First-principles data

transition-state theory with Eckart tunneling on PW6B95-D3(BJ)//ωB97X-D3(BJ) gives the gas-phase oxidative addition Mo(EtCp)2 + H2 → MoH2(EtCp)2 (remark: the same calculation in ωB97M-V missed its lab check on rates; needs a change of spin, so may be far slower; may be far slower at low pressure; a path in another spin may be far faster) a log10 of the rate constant in cm³ molecule⁻¹ s⁻¹ (100 °C, triplet path, high-pressure limit) of -22.2, a log10 of the rate constant in cm³ molecule⁻¹ s⁻¹ (200 °C, triplet path, high-pressure limit) of -19.9, a log10 of the rate constant in cm³ molecule⁻¹ s⁻¹ (300 °C, triplet path, high-pressure limit) of -18.3 and a log10 of the rate constant in cm³ molecule⁻¹ s⁻¹ (400 °C, triplet path, high-pressure limit) of -17.3.

transition-state theory with Eckart tunneling on r2SCAN-D4//ωB97X-D3(BJ) gives the gas-phase conversion of Ta(CH3O)4(NH2) to Ta(CH3O)3(NH2)2 via protonolysis by NH3 with release of CH3OH (remark: the same calculation in ωB97M-V missed its lab check on rates) a log10 of the rate constant in cm³ molecule⁻¹ s⁻¹ (100 °C, high-pressure limit) of -16.6, a log10 of the rate constant in cm³ molecule⁻¹ s⁻¹ (200 °C, high-pressure limit) of -15.9, a log10 of the rate constant in cm³ molecule⁻¹ s⁻¹ (300 °C, high-pressure limit) of -15.6 and a log10 of the rate constant in cm³ molecule⁻¹ s⁻¹ (400 °C, high-pressure limit) of -15.3.

transition-state theory with Eckart tunneling on PBE0-D3(BJ)//ωB97X-D3(BJ) gives the gas-phase conversion of GaH2(C2H5) to GaH3 via protonolysis by H2 with release of C2H6 (remark: the same calculation in ωB97M-V missed its lab check on rates) a log10 of the rate constant in cm³ molecule⁻¹ s⁻¹ (100 °C, high-pressure limit) of -27.1, a log10 of the rate constant in cm³ molecule⁻¹ s⁻¹ (200 °C, high-pressure limit) of -24.1, a log10 of the rate constant in cm³ molecule⁻¹ s⁻¹ (300 °C, high-pressure limit) of -22.1 and a log10 of the rate constant in cm³ molecule⁻¹ s⁻¹ (400 °C, high-pressure limit) of -20.6.

transition-state theory with Eckart tunneling on PBE0-D3(BJ)//ωB97X-D3(BJ) predicts that the gas-phase abstraction ZrF4 + GeH3 → ZrF3 + GeH3F (remark: not checked against measurements) has a log10 of the rate constant in cm³ molecule⁻¹ s⁻¹ (100 °C, high-pressure limit) of -25.8, a log10 of the rate constant in cm³ molecule⁻¹ s⁻¹ (200 °C, high-pressure limit) of -22.4, a log10 of the rate constant in cm³ molecule⁻¹ s⁻¹ (300 °C, high-pressure limit) of -20.5 and a log10 of the rate constant in cm³ molecule⁻¹ s⁻¹ (400 °C, high-pressure limit) of -19.3.

transition-state theory with Eckart tunneling on ωB97M-V//ωB97X-D3(BJ) gives the exchange reaction BBr3(g) + SiCl4(g) → BBr2Cl(g) + SiBrCl3(g) (remark: not checked against measurements) a log10 of the rate constant in cm³ molecule⁻¹ s⁻¹ (100 °C, high-pressure limit) of -33.6, a log10 of the rate constant in cm³ molecule⁻¹ s⁻¹ (200 °C, high-pressure limit) of -29.7, a log10 of the rate constant in cm³ molecule⁻¹ s⁻¹ (300 °C, high-pressure limit) of -27.0 and a log10 of the rate constant in cm³ molecule⁻¹ s⁻¹ (400 °C, high-pressure limit) of -25.2.

transition-state theory with Eckart tunneling on r2SCAN-D4//ωB97X-D3(BJ) gives the gas-phase reaction RuCp2 + SiCl(OSiH3)3 → RuCpCl + Si(OSiH3)3(cyclo[CHCHCHCHCH]) (second reactant: a molecular model of a chloride; surface modeled: silica) (remark: not checked against measurements) a log10 of the rate constant in cm³ molecule⁻¹ s⁻¹ (100 °C, high-pressure limit) of -46.5, a log10 of the rate constant in cm³ molecule⁻¹ s⁻¹ (200 °C, high-pressure limit) of -40.1, a log10 of the rate constant in cm³ molecule⁻¹ s⁻¹ (300 °C, high-pressure limit) of -35.9 and a log10 of the rate constant in cm³ molecule⁻¹ s⁻¹ (400 °C, high-pressure limit) of -32.8.

transition-state theory with Eckart tunneling on ωB97M-V//ωB97X-D3(BJ) predicts that the vapor-phase conversion of VCl4 to V(CH3CH(CH3)O)Cl3 by protonolysis with CH3CH(CH3)OH (byproduct HCl) (remark: this method missed its lab check on rates) has a log10 of the rate constant in cm³ molecule⁻¹ s⁻¹ (100 °C, high-pressure limit) of -16.0, a log10 of the rate constant in cm³ molecule⁻¹ s⁻¹ (200 °C, high-pressure limit) of -15.7, a log10 of the rate constant in cm³ molecule⁻¹ s⁻¹ (300 °C, high-pressure limit) of -15.6 and a log10 of the rate constant in cm³ molecule⁻¹ s⁻¹ (400 °C, high-pressure limit) of -15.4.

transition-state theory with Eckart tunneling on PBE0-D3(BJ)//ωB97X-D3(BJ) gives the gas-phase conversion of GeH4 to GeH3N(CH3)2 via protonolysis by HN(CH3)2 with release of H2 (remark: the same calculation in ωB97M-V missed its lab check on rates) a log10 of the rate constant in cm³ molecule⁻¹ s⁻¹ (100 °C, high-pressure limit) of -36.5, a log10 of the rate constant in cm³ molecule⁻¹ s⁻¹ (200 °C, high-pressure limit) of -31.6, a log10 of the rate constant in cm³ molecule⁻¹ s⁻¹ (300 °C, high-pressure limit) of -28.4 and a log10 of the rate constant in cm³ molecule⁻¹ s⁻¹ (400 °C, high-pressure limit) of -26.0.